Simulation summary

- GeSiO4(001) in C2, 6.3 Å film: HSE06@PBE calculated lowest direct band-gap energy E_dir 4.755 eV
- bismuth antimonide (BiSb3) in R3m, (11-20) surface plane, 6.6 Å film: PBEsol ionization potential 4.55 eV
- zinc manganese oxide (Zn2Mn3O8) in P63mc: PBE+U highest spin moment of any atom 3.129 μB
- nickel germanide (Ni2Ge3) in P-3m1, (10-10) surface plane, 3.5 Å film: PBE D(E) averaged from about 0.2 eV below to about 0.2 eV above E_F 0.824 states/eV per atom
- hafnium zirconium nitride (Hf3ZrN4) in Pmmm, C_N (site 1 of 3), 25% C: optB88-vdW D(E) averaged from about 0.4 eV below to about 0.4 eV above E_F 0.276 states/eV per atom
- Sn3SiC4 in P-43m, V_Si (q = 0), 32-atom cell: r²SCAN+D3(BJ) (remark: doubtful) calculated largest eigenvalue gap in the neighborhood of the Fermi level 0.574 eV
- Ti3Ta3Al2C4 in P-3m1, Zr substituting for Ta (6-fold site), 1 in 12: r²SCAN D(E) averaged from about 0.4 eV below to about 0.4 eV above E_F 0.300 states/eV per atom
- SiO2(100) in P21, 8.7 Å film: PET-OMAD-S+D3(BJ) (machine-learned potential) E_surf 1.26 J m⁻²; vs experiment: SiO2 (amorphous): mean surface energy 0.26 J/m² (siloxane (Si-O-Si) surface)
- vacancy-ordered double perovskite Cs2WCl6 in Fm-3m, (111) surface, 12.2 Å film: MACE-MPA-0 (machine-learned potential) E_surf 0.07 J m⁻²
- TiSiO4(010) in Cmmm, 12.7 Å film: rigid-ion Morse (force field) E_surf 1.69 J m⁻²
- CdTe, (10-10) film, about 12 Å thick, with S for the outermost Te: PBEsol ionization potential 5.52 eV
- As2S3 in C2/m: GW (G₀W₀@PBE) calculated energy band gap 1.28 eV; vs experiment: As2S3 (amorphous): optical gap 2.32 eV (298 K, Tauc gap)
- BaSrZrSnO6 in I4/mmm: MACE-MPA-0 (machine-learned potential) enthalpy of formation -2.85 eV/atom
- magnesium zinc telluride (MgZnTe2) in R3m, Ag_Zn (site 1 of 2), 1 in 8: r²SCAN+D3(BJ)-ATM (remark: doubtful: the moment doesn't fit the electron count, so bands are partly filled on this k-mesh) total spin magnetic moment of the cell 0.542 μB, highest spin moment of any atom 0.061 μB
- PtPdSi2 in P21/m: PBE length of lattice vector a 5.647 Å, b 3.561 Å, length of lattice vector c 6.077 Å, mass per unit volume 9.722 g/cm3, nearest-neighbor distance averaged over all atoms 2.451 Å, interaxial angle β in the conventional cell 90.12 deg
- HfZrSn2S8 in C2/m: PW91 harmonic mean of the directional hole effective masses 0.690 m0